First-principles data

LAK with a full core hole on r2SCAN geometries predicts that an O atom (neighbours Ga at 1.88 Å (which has 4 O), Zn at 1.97 Å (4 O), Zn at 1.99 Å (4 O), Zn at 2.13 Å (5 O)) in amorphous In-Ga-Zn oxide (In:Ga:Zn = 1:1:2) (defect-free, quenched sample 8, 1 eV broadening, energy scale calibrated to ZnO's measured peak) (remark: not checked against measurements; a learned potential made the glass) has a peak cross-section of the O K-edge absorption (1st of 3 peaks) of 1.25 Mb, a peak cross-section of the O K-edge absorption (2nd of 3 peaks) of 0.80 Mb and a peak cross-section of the O K-edge absorption (3rd of 3 peaks) of 0.47 Mb. ωB97X-D3(BJ) gives an intermediate in the gas-phase formation of Ga(C2H5)(CH3)2 and Al(C2H5)(CH3)2 from Ga(C2H5)2(CH3) and Al(CH3)3 via ligand exchange (S = 0, new bonds formed and old bonds not yet broken) an entropy at 298 K and 1 bar relative to the separated reactants of -210.0 J/(mol K), a Ga-Al distance (additional bond between the two reactants) of 2.55 Å, a Ga-Al Mayer bond order (additional bond between the two reactants) of 0.22 and a total Hirshfeld charge on the first reactant's atoms of 0.05 e. r2SCAN on r2SCAN+rVV10 geometries predicts that a free-standing (010) film of 6 cation layers cut from non-polar orthorhombic (Pbcn) HfO2 (indexed on a 4.9 × 5.7 × 5.2 Å cell, with 2 H2O taken up on each face per 25 Å² cell) (remark: not checked against measurements; it may have no barrier to the lower form; only metastable) has an energy relative to the bulk monoclinic (P21/c) phase and free H2O at 0 K of 56.9 meV per cation. RPBE//rev-vdW-DF2 gives O* on Rh(211) with 9.4 pre-adsorbed CO* per nm² (in-plane cell area 1.07 nm²) (remark: the same calculation in rev-vdW-DF2 missed its lab check on clean surfaces) a formation energy (against H2O(g) and H2(g)) of 1.65 eV and a change in adsorption energy from the clean surface (positive if weaker) of 1.28 eV. LAK on r2SCAN geometries gives an O atom (bonded to 1 In and 3 Ga; 3.55 Å from the defect) at an O vacancy holding two H (charge +2; as one H on metal and a hydroxyl; the missing O was bonded to 2 In and 1 Ga; nearest metals Ga at 1.7 Å, In at 2.3 Å, In at 2.9 Å, In at 3.3 Å and Zn at 3.4 Å) in amorphous In-Ga-Zn oxide (In:Ga:Zn = 3:1:1) (remark: such values missed their lab check; a learned potential made the glass; includes a lasting rearrangement of the glass) a quadrupole coupling C_Q of ¹⁷O of -2.66 MHz. PW6B95-D3(BJ)//ωB97X-D3(BJ) predicts that the gas-phase reaction of Ru(cod)(CO)2 with SiH2Cl2 to give RuH(SiHCl2)(cod)(CO)2 (cod: 1,5-cyclooctadiene) (remark: the same calculation in ωB97M-V missed its lab check on transition metals' reaction enthalpies) has a reaction enthalpy at 298 K of -145.1 kJ/mol. r2SCAN+rVV10 gives the reaction Si-CH3 + H2S → Si-SH + CH4 of one molecule with one Si-CH3 bond in OSG (SiCOH) with one methyl group per three Si atoms (modeled as Si30C10O55H30) (unreacted molecule beside one 1.84 Å bond chosen for a low-energy saddle point, where the attacked Si has 3 O and 1 C neighbours and the leaving C has 3 H and 1 Si, its other bonds lying at 109°, 111° and 112° to this one) (remark: the glass is a bond-switching model) a distance from the attacked Si to the leaving C of 1.84 Å, a distance from the attacked Si to the molecule's S of 4.34 Å, a distance from the molecule's S to the transferred H of 1.34 Å and a distance from the leaving C to the transferred H of 3.89 Å. r2SCAN on HSE06 geometries gives the complex formed by magnesium substituting for aluminum and fluorine substituting for oxygen in theta-aluminum oxide (charge +1, spin 1/2, on the O site with 3 Al at a mean 1.83 Å and the Al site with 6 O at a mean 1.93 Å, about C1 symmetry, nucleus: Mg with 5 O at 1.93 to 2.10 Å and 1 F at 2.13 Å, part of the defect, 2.1 Å from the atom with the most spin) (remark: HSE06, which gave the structure, may spread the hole too far) a quadrupole coupling eQVzz/h of ²⁵Mg of -11.4 MHz and a net spin on the atom (in its Voronoi cell) of -0.004 electrons. rev-vdW-DF2 predicts that Br loss from SiH3Br* to give SiH3* and Br* on the Si-terminated (210) facet of HfSi (axis convention b < c < a) (remark: this method missed its lab check; it probably has a faster way to split) has an activation barrier from the adsorbed reactant of 0.45 eV and an energy of the transition state relative to the gas-phase reactant of -1.32 eV. r2SCAN+rVV10 predicts that the band of the Si-O stretch of OH bonded to Si (mixed with the motion of the slab's own bonds; 3 modes per cell) at the reacting site after the step O-H* + HfBr4 → O-HfBr3* + HBr on α-cristobalite SiO2(101) with a single-silanol density of 4.9 nm⁻² (in-plane cell area of 1.6 nm²) (remark: such values missed their lab check in r2SCAN+rVV10; the product may have lower forms) has a harmonic wavenumber (intensity-weighted mean) of 971 cm-1 and a harmonic wavenumber with D in place of H of 948 cm-1. r2SCAN+rVV10 on r2SCAN geometries predicts that interstitial Sc in amorphous Si2N2O (charge state q = +2, electron chemical potential at midgap, average over the cells' most stable sites) (remark: not checked against measurements; a learned potential made the glass; charge or spin leaves the guest in some cells; the guest binds to a flaw of the glass in some cells; the glass settled further in some cells) has a solution energy (against bulk Sc) of -0.25 eV and a solution energy (against a free Sc atom) of -4.45 eV. rev-vdW-DF2 gives the conversion of adsorbed CH3OH and adsorbed fluorine into adsorbed CH3O and adsorbed HF on Ir(100) (remark: not checked against measurements) a reaction energy (each species adsorbed separately) of -0.01 eV. ωB97M-V/SMD//B3LYP-D4 with no outer waters predicts that the aqueous conversion of [Hf(HPO4)2(OH)(H2O)2]⁻ (pentagonal bipyramidal, singlet, ligand bound by 4 phosphoryl O, protonated at phosphoryl O ×2) to [Hf(HPO4)(H2PO4)(OH)2(H2O)2]⁻ (pentagonal bipyramidal, singlet, ligand bound by 3 phosphoryl O, protonated at phosphoryl O ×3) (balanced by liquid water; ligand, in any protonation state: phosphate) (remark: not checked against measurements) has a standard Gibbs energy change at 25 °C of 10.3 kJ/mol. r²SCAN gives germanium at the Σ7 (0001) twist grain boundary in hexagonal close-packed ruthenium (solute on the Ru site 1.1 Å away from the interface plane, boundary area of 1.33 nm² per solute atom) (remark: this method missed its lab check) a segregation energy from a substitutional site in bulk Ru (negative if bound) of -0.45 eV. r²SCAN predicts that Al3Sc [Pm-3m] (L12 structure, in biaxial tension in (110), equal strains in the plane, free along its normal) (remark: past the first instability in r2SCAN) has a strain energy (at 14% biaxial strain) of 317.3 meV/atom, a strain energy (at 16% biaxial strain) of 390.1 meV/atom, a strain energy (at 18% biaxial strain) of 465.4 meV/atom, a strain energy (at 20% biaxial strain) of 541.9 meV/atom, a strain energy (at 22% biaxial strain) of 618.8 meV/atom and a strain energy (at 24% biaxial strain) of 695.6 meV/atom. rev-vdW-DF2 with HSE06 band edges gives a lithium interstitial in orthorhombic SBT [Cmc21, no. 36] (chemical potentials referenced to the elemental phases) (remark: a lower state may be missing; not checked against measurements) a formation energy with Fermi level in mid gap of -1.88 eV and a most stable charge with Fermi level in mid gap of 1 e. LAK on r2SCAN geometries gives an O atom (bonded to 3 Ga; 3.41 Å from the defect) at an O vacancy (charge +2; the missing O was bonded to 3 Ga; nearest metals Ga at 2.4 Å, Ga at 2.5 Å, Ga at 2.7 Å, Ga at 3.1 Å and Ga at 3.7 Å) in non-crystalline Ga2O3 (remark: such values missed their lab check; a learned potential made the glass; includes a lasting rearrangement of the glass) a quadrupole coupling C_Q of ¹⁷O of -4.66 MHz. transition-state theory on HSE06//r2SCAN+rVV10 with r2SCAN+rVV10's prefactor gives an isolated In adatom on single-layer MoTe2 (remark: the same calculation in r2SCAN+rVV10 missed its lab check on barriers) a rate per path of hopping in the easiest direction (25 °C) of 5.9e+09 s⁻¹, a rate per path of hopping in the easiest direction (100 °C) of 1.8e+10 s⁻¹ and a rate per path of hopping in the easiest direction (250 °C) of 6.5e+10 s⁻¹. r²SCAN predicts that zinc blende AlN with Ca on 25% of the cation sites and Ge on 25% of the cation sites (stress-free, one quasi-random Al24Ca12Ge12N48 cell) (remark: not checked against measurements) has an energy relative to the wurtzite phase of 100.2 meV per formula unit. RPBE//rev-vdW-DF2 gives the surface reaction IrCl(CO)3* → Ir(CO)3* + Cl* on IrAl (110), Al/Ir-terminated, carrying 5.9 Cl per nm² beforehand (in-plane cell area 1.02 nm²) (remark: the layer rearranges into a higher form than its reference, and a lower one may exist; the barrier may be far too high, as the top wasn't joined to the reactant; no saddle, as the path falls straight to the products) an energy of the proposed path's top relative to the gas-phase reactant of 0.59 eV. r2SCAN on r2SCAN+rVV10 geometries predicts that an isolated slab with 6 metal-atom layers built from bulk P21/c Hf0.5Zr0.5O2 in the (-111) orientation (Hf/Zr alternate-plane ordering, clean, 2 Sc-for-Hf substitution and 1 V_O per 44 Å² surface unit cell, dopants in the surface cation plane) (remark: not checked against measurements) has a solution energy (taking up bixbyite Sc2O3 and giving off monoclinic HfO2) of 0.058 eV per Sc and a change on doping in the vacuum-level step (face near the dopants minus far face) of -0.82 eV. CCSD(T)//ωB97X-D3(BJ) predicts that the gas-phase dissociative electron attachment e⁻ + BCl3(NMe3) → BCl3⁻ + NMe3 (remark: not checked against measurements) has a thermochemical threshold energy at 0 K of 0.92 eV. LAK ΔSCF on r2SCAN geometries predicts that an O atom (neighbours Ga at 1.79 Å (which has 4 O), Zn at 1.94 Å (5 O), Ga at 1.97 Å (6 O)) in amorphous oxide of Ga and Zn in the atomic ratio 5:1 (defect-free, melt-quenched sample 3) (remark: not checked against measurements; a learned potential made the glass) has a core-level O 1s binding-energy shift (relative to its element's mean in the defect-free film) of -0.31 eV. BEEF-vdW on rev-vdW-DF2 geometries gives an ordered monolayer of the phosphonic acid C12H11O3P (R-PO(OH)2 → RPO3H* + ½ H2, R = biphenyl-4-yl) on clean gold (111) surface (surface density 4.58 molecules per nm², 2 in each cell) (remark: this kind of calculation missed its lab check; such changes were mostly too negative; without the herringbone reconstruction) a change in work function on coating of -1.19 eV.